DFT results

At the PET-MAD-S 1.6 (machine-learned potential) level, a (010)-oriented surface of ordered Al0.25Ga0.75As (Cm) (thickness t = 9.9 Å) shows a surface energy of 0.65 J/m2.

At the AM05 level, a (100)-oriented surface of TiTaGeSi3 (C2) (thickness t = 8.4 Å) (remark: doubtful: it includes the strain energy of another functional's geometry) shows a surface energy of 2.11 J/m2.